First-principles data

[r2SCAN] orthorhombic HfTiRu₂H₆ (space group Amm2): formation energy = -0.35 eV atom⁻¹